[r2SCAN ΔSCF on r2SCAN+rVV10 geometries] pristine Cu(111), C atom (in C3H11AlN; bonded to 3 H and N; one of 3 alike) of reacted AlH3(NMe3) (split into C3H11AlN (on Cu) and H (on Cu)), at a coverage of 1.14/nm² (remark: its lab check passed, but had no case like this; other products may be lower; the hole is probably overscreened in this small cell): core-level C 1s binding energy (from the Fermi level, calibrated to one measured line) = 286.99 eV
[r2SCAN ΔSCF on r2SCAN+rVV10 geometries] NiSi(010) (clean surface, Pnma indexing, b = shortest axis), C atom (bonded to H, C and S, and to Ni of the surface) of intact adsorbed thiophene, at a coverage of 0.89/nm² (remark: its lab check passed, but had no case like this; the thin slab distorts; the surface is metastable, as it has a lower form): core-level C 1s binding energy (from the Fermi level, calibrated to one measured line) = 284.89 eV
[PBEsol ΔSCF on r2SCAN+rVV10 geometries] amorphous SiO2 surface at a coverage of 4.1 OH per nm², C atom (in C2H8NSi; bonded to 3 H and N; one of 2 alike) of the adsorbed product of the step O-SiH(NMe2)2* → O-SiH2(NMe2)* + MeN=CH2 (earlier: SiH(NMe2)3 binds at O-H and loses NMe2 as HNMe2), at a coverage of 0.69/nm² (remark: its lab check passed, but had no case like this; one small patch, and a learned potential made the glass; the surface is metastable, as it has a lower form; the product may have lower forms): core-level C 1s binding energy (from the vacuum level of the adsorbate-free surface, calibrated to one measured line) = 291.33 eV
[HSE06 ΔSCF on r2SCAN+rVV10 geometries] bare Si(100), with buckled dimers (p(2×2)), C atom (in CH3; bonded to 3 H, and to Si of the surface) of reacted AlMeCl2 (split into AlCl2 (on Si) and CH3 (on Si)), coverage 0.85 per nm² (remark: its lab check passed, but had no case like this; other products may be lower): core-level C 1s binding energy (from the vacuum level of the adsorbate-free surface, calibrated to one measured line) = 288.84 eV
[PBEsol ΔSCF on r2SCAN+rVV10 geometries] pristine Ru(0001), C atom (bonded to 2 H, C and Ru; one of 2 alike) of intact adsorbed tricarbonyl(2,3-dimethylbutadiene)ruthenium, at a coverage of 0.99/nm² (remark: its lab check passed, but had no case like this; at best metastable, as a reacted form is lower; a charge-transfer final state, so the main line may lie higher): core-level C 1s binding energy (from the Fermi level, calibrated to one measured line) = 283.81 eV
[r2SCAN ΔSCF on r2SCAN+rVV10 geometries] amorphous InGaZnO4 surface at a coverage of 6.9 OH per nm², C atom (in C4H10Al; bonded to 3 H and C; C-C 1.53 Å) of reacted AlEt3 (split into C4H10Al (on O) and C2H5 (on Ga)), at a coverage of 0.86/nm² (remark: its lab check passed, but had no case like this; one small patch, and a learned potential made the glass; the surface is metastable, as it has a lower form; other products may be lower): core-level C 1s binding energy (from the vacuum level of the adsorbate-free surface, calibrated to one measured line) = 289.36 eV
[PBEsol ΔSCF on r2SCAN+rVV10 geometries] hydroxylated α-Al2O3(0001), with 15.3 bridging OH per nm², C atom (in CH3; bonded to 3 H, and to O of the surface) of reacted CH2 (turned into CH3 (with H from the slab, on O)), coverage 0.73 per nm² (remark: other products may be lower): core-level C 1s binding energy (from the vacuum level of the adsorbate-free surface, calibrated to one measured line) = 290.22 eV
[RPBE ΔSCF on r2SCAN+rVV10 geometries] gaseous tris(tert-butyl)aluminium (Al(tBu)3), C atom (bonded to 3 H and C; one of 9 alike), isolated molecule (remark: its lab check passed, but lacked some of these elements): core-level C 1s binding energy (from the vacuum level, calibrated to one measured line) = 290.00 eV, core-level C 1s binding-energy shift (relative to C bonded to 4 H in gaseous CH4) = -0.84 eV
[RPBE ΔSCF on r2SCAN+rVV10 geometries] pristine Mo(110), C atom (bonded to 3 C) of intact adsorbed Pt(MeCp)Me3, at a coverage of 0.89/nm² (remark: its lab check passed, but had no case like this; partly dissociated, with a bond stretched by over 18%): core-level C 1s binding energy (from the Fermi level, calibrated to one measured line) = 283.84 eV
[r2SCAN ΔSCF on r2SCAN+rVV10 geometries] pristine Co(0001), C atom (in C4H4S; bonded to H and 2 C, and to Co of the surface; C-C 1.43 to 1.45 Å, C-surface Co 2.30 Å) of reacted thiophene (rearranged), at a coverage of 1.19/nm² (remark: its lab check passed, but had no case like this; other products may be lower): core-level C 1s binding energy (from the Fermi level, calibrated to one measured line) = 284.52 eV
[PBEsol ΔSCF on r2SCAN+rVV10 geometries] pristine Rh(111), C atom (in C4MoO4; bonded to O and Mo, and to Rh of the surface) of reacted Mo(CO)6 (split into C4MoO4 (on Rh) and 2 × CO (on Rh)), at a coverage of 1.01/nm² (remark: its lab check passed, but had no case like this; other products may be lower): core-level C 1s binding energy (from the Fermi level, calibrated to one measured line) = 285.22 eV
[PBEsol ΔSCF on r2SCAN+rVV10 geometries] bare monoclinic ZrO2(-111), C atom (bonded to H, 2 C and Ru, and to Zr of the surface) of intact adsorbed Ru(EtCp)2, coverage 0.75 per nm² (remark: its lab check passed, but had no case like this): core-level C 1s binding energy (from the vacuum level of the adsorbate-free surface, calibrated to one measured line) = 289.91 eV
[PBEsol ΔSCF on r2SCAN+rVV10 geometries] clean NiAl(110), C atom (bonded to O and W; one of 4 alike) of intact adsorbed W(CO)6, at a coverage of 1.08/nm² (remark: its lab check passed, but had no case like this; at best metastable, as a reacted form is lower): core-level C 1s binding energy (from the Fermi level, calibrated to one measured line) = 286.24 eV
[RPBE ΔSCF on r2SCAN+rVV10 geometries] pristine Ir(111), C atom (in CH3; bonded to 3 H, and to Ir of the surface; one of 2 alike) of reacted GaMe3 (split into CH3Ga (on Ir) and 2 × CH3 (on Ir)), at a coverage of 0.98/nm² (remark: its lab check passed, but had no case like this; other products may be lower): core-level C 1s binding energy (from the Fermi level, calibrated to one measured line) = 282.80 eV
[PBEsol ΔSCF on r2SCAN+rVV10 geometries] OH-terminated m-HfO2(001) (7.6 bridging OH nm⁻²), C atom (in C6H18HfN3; bonded to 3 H and N; one of 6 alike) of the adsorbed product of the step O-H* + Hf(NMe2)4 → O-Hf(NMe2)3* + HNMe2, at a coverage of 0.95/nm² (remark: its lab check passed, but had no case like this; the product may have lower forms): core-level C 1s binding energy (from the vacuum level of the adsorbate-free surface, calibrated to one measured line) = 290.42 eV
[RPBE ΔSCF on r2SCAN+rVV10 geometries] bare cubic TaN(100), distorted, C atom (bonded to 3 H and Si, and to Ta of the surface; one of 2 alike) of intact adsorbed SiMe3(NHSiMe3), coverage 0.65 per nm² (remark: its lab check passed, but had no case like this; the thin slab distorts; the surface is metastable, as it has a lower form; the slab is probably too thin, so it may be 0.4 eV off; at best metastable, as a reacted form is lower; the hole is probably overscreened in this small cell): core-level C 1s binding energy (from the Fermi level, calibrated to one measured line) = 285.38 eV
[r2SCAN ΔSCF on r2SCAN+rVV10 geometries] gaseous bis(tert-butylimido)bis(dimethylamido)tungsten (W(NtBu)2(NMe2)2), C atom (bonded to N and 3 C; one of 2 alike), molecule in vacuo (remark: its lab check passed, but lacked some of these elements): core-level C 1s binding energy (from the vacuum level, calibrated to one measured line) = 290.98 eV, core-level C 1s binding-energy shift (relative to C bonded to 4 H in gaseous CH4) = 0.14 eV, initial-state part of the C 1s shift (relative to C bonded to 4 H in gaseous CH4) = 1.67 eV, final-state (screening) part of the C 1s shift (relative to C bonded to 4 H in gaseous CH4) = -1.53 eV
[PBEsol ΔSCF on r2SCAN+rVV10 geometries] gaseous hexane, C atom (bonded to 2 H and 2 C; the higher in binding energy of 2 such; one of 2 alike), isolated molecule: core-level C 1s binding energy (from the vacuum level, calibrated to one measured line) = 290.48 eV, core-level C 1s binding-energy shift (relative to C bonded to 4 H in gaseous CH4) = -0.36 eV
[r2SCAN ΔSCF on r2SCAN+rVV10 geometries] clean RuAl(110), C atom (bonded to H and 2 O, and to Ru of the surface) of intact adsorbed HCOOH, at a coverage of 1.00/nm² (remark: its lab check passed, but had no case like this; at best metastable, as a reacted form is lower): core-level C 1s binding energy (from the Fermi level, calibrated to one measured line) = 286.59 eV
[PBEsol ΔSCF on r2SCAN+rVV10 geometries] gaseous tetraethoxygermane (Ge(OEt)4), C atom (bonded to 3 H and C; one of 4 alike), isolated molecule: core-level C 1s binding energy (from the vacuum level, calibrated to one measured line) = 290.44 eV, core-level C 1s binding-energy shift (relative to C bonded to 4 H in gaseous CH4) = -0.40 eV
[r2SCAN ΔSCF on r2SCAN+rVV10 geometries] gaseous (1,3-cyclohexadiene)(methylcyclopentadienyl)iridium (Ir(MeCp)(chd)), C atom (bonded to 3 H and C), molecule in vacuo (remark: its lab check passed, but lacked some of these elements): core-level C 1s binding energy (from the vacuum level, calibrated to one measured line) = 290.61 eV, core-level C 1s binding-energy shift (relative to C bonded to 4 H in gaseous CH4) = -0.23 eV, initial-state part of the C 1s shift (relative to C bonded to 4 H in gaseous CH4) = 0.59 eV, final-state (screening) part of the C 1s shift (relative to C bonded to 4 H in gaseous CH4) = -0.82 eV
[HSE06 ΔSCF on r2SCAN+rVV10 geometries] gaseous bis(trimethylsilyl)selenium (Se(SiMe3)2), C atom (bonded to 3 H and Si; one of 6 alike), isolated molecule (remark: its lab check passed, but lacked some of these elements): core-level C 1s binding energy (from the vacuum level, calibrated to one measured line) = 289.75 eV, core-level C 1s binding-energy shift (relative to C bonded to 4 H in gaseous CH4) = -1.09 eV
[PBEsol ΔSCF on r2SCAN+rVV10 geometries] (111)-oriented CoSi2 with a bare surface ending in the atomic planes Si, Co, Si, C atom (bonded to O and 2 C, and to Si of the surface) of intact adsorbed hexafluoroacetylacetone (enol), at a coverage of 0.91/nm² (remark: its lab check passed, but had no case like this): core-level C 1s binding energy (from the Fermi level, calibrated to one measured line) = 285.67 eV
[r2SCAN ΔSCF on r2SCAN+rVV10 geometries] pristine W(110), C atom (bonded to H and 2 N, and to 2 W of the surface) of intact adsorbed 1,2,4-triazole, at a coverage of 0.88/nm² (remark: its lab check passed, but had no case like this): core-level C 1s binding energy (from the Fermi level, calibrated to one measured line) = 285.95 eV